Computed values

Pb2Cd2SnSe5 [R-3m] | DFT-PBEsol (remark: doubtful: the gap is so narrow that the bands may be inverted) | CBM effective mass 0.18 m₀
CrAlSe3 [No. 36] | DFT-r2SCAN | CBM effective mass 0.78 m₀